With r2SCAN, we obtain for the Mn–Mn solute pair (both atoms on Rh lattice sites) in Rh [Fm$\bar{3}$m, No. 225] (108-site supercell, 3.78 Å apart on lattice sites 3.81 Å apart, 4 shared host neighbours, parallel moments) a relaxation volume change ΔV$_{rel}$ on pairing of 0.0 Å³, a max. displacement of a matrix atom of 0.01 Å, a Bader charge on Mn of 0.89 e, a closest Mn-Rh contact of 2.68 Å and an off-center displacement of Mn of 0.01 Å.
Calculations on the N-O pair (interstitial N and interstitial O) in RuAl [Pm-3m] (CsCl type structure, 108-site supercell, 3.02 Å apart, sharing no host neighbours, N beside 2 Al and 4 Ru, O beside 2 Al and 2 Ru) with r2SCAN yield a relaxation volume change ΔV$_{rel}$ on pairing of 0.4 Å³, a max. displacement of a matrix atom of 0.34 Å, a Bader charge on N of -1.69 e, a closest N-Al contact of 1.83 Å, a Bader charge on O of -1.42 e and a closest O-Al contact of 1.82 Å.